First-principles data

Cs3Hg2CdF9 in P-3m1 was studied in HSE06, where its calculated electronic band gap equals 3.20 eV.
Within HSE06, Fe4(PO4)3 in Cc is found to have a calculated minimum direct band gap of 1.31 eV.